{"compound": "α-quartz SiO2(10-10) (vicinal silanol density 7.6 nm⁻²)", "system": "C atom (bonded to 3 H and Al; C-Al 1.98 Å; one of 2 alike) of intact adsorbed AlMe3, at a coverage of 0.76/nm²", "method": "HSE06 ΔSCF on r2SCAN+rVV10 geometries", "remark": "its lab check passed, but had no case like this", "BE(C 1s) relative to E_vac of the surface prior to adsorption (single-line experimental calibration) [eV]": 288.78}
{"compound": "clean (110) surface of tungsten", "system": "C atom (bonded to H and 2 C, and to 2 W of the surface) of intact adsorbed benzaldehyde, at a coverage of 0.88/nm²", "method": "r2SCAN ΔSCF on r2SCAN+rVV10 geometries", "remark": "its lab check passed, but had no case like this", "C 1s BE (vs. EF, one-point calibration to experiment) [eV]": 284.60}
{"compound": "clean (100) surface of germanium with p(2×2) ordering of buckled dimers", "system": "C atom (in C4H10N; bonded to 2 H, N and C; one of 2 alike) of the adsorbed product of the step SiH2(NEt2)2 → SiH2(NEt2)* + NEt2*, at a coverage of 0.78/nm²", "method": "PBEsol ΔSCF on r2SCAN+rVV10 geometries", "remark": "its lab check passed, but had no case like this; the product may have lower forms", "BE(C 1s) relative to E_vac of the surface prior to adsorption (single-line experimental calibration) [eV]": 290.13}
{"compound": "(0001) surface of β-Si3N4 with NH2 and NH coverages of 6.0 and 6.0 nm⁻²", "system": "C atom (in C6H14O3V; bonded to H, O and 2 C; one of 2 alike) of the adsorbed product of the step N-H* + VO(OiPr)3 → N-VO(OiPr)2* + iPrOH, at a coverage of 0.67/nm²", "method": "PBEsol ΔSCF on r2SCAN+rVV10 geometries", "remark": "its lab check passed, but had no case like this; the product may have lower forms", "BE(C 1s) relative to E_vac of the surface prior to adsorption (single-line experimental calibration) [eV]": 290.72}
{"compound": "clean p(2×2)-reconstructed Si0.5Ge0.5(100) surface with asymmetric dimers", "system": "C atom (in C5MoO5; bonded to O and Mo; one of 5 alike) of reacted Mo(CO)6 (split into C5MoO5 (on Ge and Si) and CO (on Si)), at a coverage of 0.82/nm²", "method": "r2SCAN ΔSCF on r2SCAN+rVV10 geometries", "remark": "its lab check passed, but had no case like this; one random arrangement of the alloy; other products may be lower; less sure, as electrons probably drifted into a level that the hole pulls down", "BE(C 1s) relative to E_vac of the surface prior to adsorption (single-line experimental calibration) [eV]": 291.55}
{"compound": "clean m-HfO2(-111)", "system": "C atom (bonded to H and 3 F) of intact adsorbed CHF3, at a coverage of 0.76/nm²", "method": "r2SCAN ΔSCF on r2SCAN+rVV10 geometries", "remark": "its lab check passed, but had no case like this; less sure, as electrons probably drifted into a level that the hole pulls down", "BE(C 1s) relative to E_vac of the surface prior to adsorption (single-line experimental calibration) [eV]": 297.96}
{"compound": "surface-hydroxylated (0001) α-Al2O3 (areal density of bridging OH = 15.3 nm⁻²)", "system": "C atom (in C4H10AlO4; bonded to 3 H and C; one of 2 alike) of the adsorbed product of the step O-AlMe(OiPr)* + O3 → O-AlMe(OCMe2-OOOH)* (earlier: AlMe2(OiPr) monomer binds at O-H and loses Me as CH4), at a coverage of 0.73/nm²", "method": "PBEsol ΔSCF on r2SCAN+rVV10 geometries", "remark": "its lab check passed, but had no case like this; the product may have lower forms", "BE(C 1s) relative to E_vac of the surface prior to adsorption (single-line experimental calibration) [eV]": 289.05}
{"compound": "surface-hydroxylated bixbyite-structured In2O3(111) bearing 3.4 bridge-bonded OH per nm²", "system": "C atom (in CH4InO; bonded to 3 H and In) of the adsorbed product of the step O-InMe2* + H2O → O-InMe(OH)* + CH4 (earlier: InMe3 binds at O-H and loses Me as CH4), at a coverage of 0.56/nm²", "method": "r2SCAN ΔSCF on r2SCAN+rVV10 geometries", "remark": "its lab check passed, but had no case like this; the product may have lower forms", "BE(C 1s) relative to E_vac of the surface prior to adsorption (single-line experimental calibration) [eV]": 288.72}
{"compound": "bare Co(0001)", "system": "C atom (bonded to H, 2 C and Mo, and to Co of the surface) of intact adsorbed Mo(C6H6)2, coverage 1.19 per nm²", "method": "RPBE ΔSCF on r2SCAN+rVV10 geometries", "remark": "its lab check passed, but had no case like this; partly dissociated, with a bond stretched by over 18%", "C 1s BE (vs. EF, one-point calibration to experiment) [eV]": 284.19}
{"compound": "clean GaN(10-10) slab", "system": "C atom (bonded to 3 H, and to Ga of the surface) of intact adsorbed AlMe3, at a coverage of 1.01/nm²", "method": "HSE06 ΔSCF on r2SCAN+rVV10 geometries", "remark": "its lab check passed, but had no case like this; partly dissociated, with a bond stretched by over 18%; at best metastable, as a reacted form is lower", "BE(C 1s) relative to E_vac of the surface prior to adsorption (single-line experimental calibration) [eV]": 289.24}
{"compound": "NH/TiN(111) (1 ML, bulk-continuation N sites)", "system": "C atom (in CO2; bonded to 2 O, and to N of the surface) of reacted CO2 (turned into CHNO2 (with NH from the slab, on Ti)), at a coverage of 1.08/nm²", "method": "PBEsol ΔSCF on r2SCAN+rVV10 geometries", "remark": "its lab check passed, but had no case like this; an idealized termination; other products may be lower", "C 1s BE (vs. EF, one-point calibration to experiment) [eV]": 287.84}
{"compound": "OH-terminated amorphous Ta2O5 (4.7 OH nm⁻²)", "system": "C atom (in C3H7AlO; bonded to 3 H and C; 0.7 Å above the adsorbate-free surface's top heavy atom) of the adsorbed product of the step O-H* + O-AlMe(OiPr)* → (O)2Al(OiPr)* + CH4 (earlier: AlMe2(OiPr) monomer binds at O-H and loses Me as CH4), at a coverage of 0.79/nm²", "method": "PBEsol ΔSCF on r2SCAN+rVV10 geometries", "remark": "its lab check passed, but had no case like this; one small patch, and a learned potential made the glass; the surface is metastable, as it has a lower form; the product may have lower forms", "BE(C 1s) relative to E_vac of the surface prior to adsorption (single-line experimental calibration) [eV]": 289.22}